Crystal; Space group; System; Theory; Remark; Result
Ru1 Ti1; Pm-3m; molybdenum diffusion by exchange with a vacancy, on Ti's site, paired with a vacancy of Ti; optB86b-vdW on r²SCAN geometries; "not checked against measurements; activation energies built on it missed their lab check"; "3D migration barrier 3.09 eV; E_saddle,max (solute hops) − E_min (solute–vacancy pair) 3.09 eV"
Al2 Ti1; Cmmm; Ti–vacancy pair on the Al sublattice, with the a axis shorter than b; RPBE; "the same calculation in r2SCAN missed its lab check on diffusion in compounds; uses lower magnetic states in which it wasn't relaxed"; "activation energy for migration along [100] 1.20 eV; diffusion activation energy Q along the a axis, defect formation plus migration, stoichiometric composition at 300 °C 3.70 eV; diffusion barrier along [100] with the lowest metastable state along the pathway as the energy zero 1.07 eV; b-axis migration barrier 1.71 eV; total diffusion barrier along the b axis including defect formation, at stoichiometry and 300 °C 4.21 eV; migration energy along b, referenced to the lowest-energy metastable state on the migration path 1.36 eV"